First-principles data

When a neutral Te-on-W antisite in WMoSe3Te in P3m1 (24-atom cell) is calculated with PBE+D3(BJ) (remark: doubtful), the total spin moment per cell is 0.345 μ_B and the largest single-site spin moment (m_max) is 0.115 μ_B.
When a neutral vacancy on the In sublattice (site 3 of 3) in Ga₂In₅P₇ in Cm, No. 8 (28 atoms/cell) is calculated with PBEsol (remark: doubtful: the moment doesn't fit the electron count, so bands are partly filled on this k-mesh), the total spin moment per cell is 0.683 μ_B and the largest single-site spin moment (m_max) is 0.110 μ_B.
We ran PBE on In8O11N in P1 (far pair) and found that its total spin moment per cell is 2 μ_B and its largest single-site spin moment (m_max) is 0.871 μ_B.
We ran LDA on Ge substituting for P (site 3 of 3) in Al₂As₃Ga₄P₃ in P3m1, No. 156 (1 in every 9 substituted) (remark: doubtful) and found that its total spin moment per cell is 0.004 μ_B and its largest single-site spin moment (m_max) is 0.000 μ_B.
We ran PBEsol on Sn substituting for Sc (site 2 of 2) in ordered ScIn₀.₅Al₀.₅O₃ in R3, No. 146 (1 in every 8 substituted) and found that its total spin moment per cell is 0.926 μ_B and its largest single-site spin moment (m_max) is 0.130 μ_B.
We ran WC on Si substituting for P in a sheet of ClFe₂P (dopant: Si, 25%) (remark: doubtful: differences from other cells or methods may come from unequal k-meshes, smearings or other settings) and found that its total spin moment per cell is 16.94 μ_B and its largest single-site spin moment (m_max) is 2.042 μ_B.
When a neutral vacancy on the Ga sublattice (site 3 of 4) in ordered Ga₀.₈Al₀.₂As in R3m, No. 160 (30 atoms/cell) is calculated with vdW-DF2 (remark: doubtful), the total spin moment per cell is 0.241 μ_B and the largest single-site spin moment (m_max) is 0.076 μ_B.
When a neutral vacancy on the F sublattice in Cs₂F₆Si in Fm3̄m, No. 225 (36 atoms/cell) is calculated with PBEsol, the total spin moment per cell is 0.999 μ_B and the largest single-site spin moment (m_max) is 0.198 μ_B.
When N substituting for O (site 1 of 9) in rhombohedral Ca₃O₅Si (1 in every 15 substituted) is calculated with r²SCAN, the total spin moment per cell is 1 μ_B and the largest single-site spin moment (m_max) is 0.480 μ_B.
When a neutral vacancy on the S sublattice in MnS in R3̄m, No. 166 (28 atoms/cell) is calculated with PBEsol, the total spin moment per cell is 0.001 μ_B and the largest single-site spin moment (m_max) is 4.052 μ_B.
We ran BLYP on P substituting for O (site 3 of 3) in O₆Si₂Ti in C2, No. 5 (1 in every 24 substituted) and found that its total spin moment per cell is 1 μ_B and its largest single-site spin moment (m_max) is 0.358 μ_B.
When a neutral vacancy on the Y sublattice (site 2 of 2) in ordered YTa₀.₅Nb₀.₅O₄ in C2, No. 5 (24 atoms/cell) is calculated with TPSS (remark: doubtful: the moment doesn't fit the electron count, so bands are partly filled on this k-mesh), the total spin moment per cell is 1.826 μ_B and the largest single-site spin moment (m_max) is 0.469 μ_B.
When N substituting for O (4-fold site) in M'-type O₄TaY (dopant: N, 6.25%) is calculated with PBE, the total spin moment per cell is 0.999 μ_B and the largest single-site spin moment (m_max) is 0.421 μ_B.
When Cd substituting for Al in ordered CuGa₀.₅Al₀.₅O₂ in C2/m, No. 12 (biaxial ε_∥ = +2.4% on (101̄0), doping level 1/4) is calculated with PW91 (remark: doubtful: a missing or small moment may come from starting with too little spin, or none), the total spin moment per cell is 0.000 μ_B and the largest single-site spin moment (m_max) is 0.000 μ_B.
When Sn substituting for As in As₂O₆Sr in P3̄1m, No. 162 (1 in every 6 substituted) is calculated with RPBE, the total spin moment per cell is 1 μ_B and the largest single-site spin moment (m_max) is 0.048 μ_B.
We ran SCAN on a neutral vacancy on the N sublattice in ordered Al₀.₇₅In₀.₂₅N in P4̄3m, No. 215 (32 atoms/cell) and found that its total spin moment per cell is 0.967 μ_B and its largest single-site spin moment (m_max) is 0.059 μ_B.
We ran r2SCAN+D3(BJ) on neutral Al on the As site (next to 1 Al and 3 Ga) in AlAs₃Ga₂ in P2₁, No. 4 (24 atoms/cell) (remark: doubtful: the moment doesn't fit the electron count, so bands are partly filled on this k-mesh) and found that its total spin moment per cell is 0.977 μ_B and its largest single-site spin moment (m_max) is 0.083 μ_B.
When a neutral vacancy on the Al sublattice (site 2 of 2) in Al₂InP₃ in P3m1, No. 156 (24 atoms/cell) is calculated with PBE (remark: doubtful: the moment doesn't fit the electron count, so bands are partly filled on this k-mesh), the total spin moment per cell is 1.111 μ_B and the largest single-site spin moment (m_max) is 0.159 μ_B.
We ran PBEsol on a neutral vacancy on the As sublattice in ordered InAs₀.₂₅P₀.₇₅ in P4̄3m, No. 215 (32 atoms/cell) (remark: doubtful) and found that its total spin moment per cell is 0.329 μ_B and its largest single-site spin moment (m_max) is 0.020 μ_B.
We ran r²SCAN on a neutral vacancy on the Ge sublattice (next to 3 Ge and 1 Si) in GeSiSn in P3m1, No. 156 (36 atoms/cell) (remark: doubtful) and found that its total spin moment per cell is 0.444 μ_B and its largest single-site spin moment (m_max) is 0.055 μ_B.
When Sb substituting for Ge (site 2 of 4) in Si2GeN4 in P1 (1 in 4) is calculated with AM05, the total spin moment per cell is 0.998 μ_B and the largest single-site spin moment (m_max) is 0.221 μ_B.
We ran PBE on a neutral Li vacancy in LiAlO2 in P41212 (32-atom cell) and found that its total spin moment per cell is 1 μ_B and its largest single-site spin moment (m_max) is 0.144 μ_B.
When a neutral H interstitial in MgO in Fm-3m (32-atom cell) is calculated with r²SCAN, the total spin moment per cell is 1 μ_B and the largest single-site spin moment (m_max) is 0.299 μ_B.
We ran PBE on Pb substituting for Al in AlO₃Sc in R3c, No. 161 (dopant: Pb, 25%) and found that its total spin moment per cell is 0.995 μ_B and its largest single-site spin moment (m_max) is 0.246 μ_B.